Cs₂SrMgF₆ (cesium strontium magnesium fluoride) (Pm3̄m) | r2SCAN+rVV10 | density ρ 4.58 g/cc | decomposition energy ΔE_d (compound minus competing phases) 61 meV/atom | cohesive energy per atom 4.65 eV per atom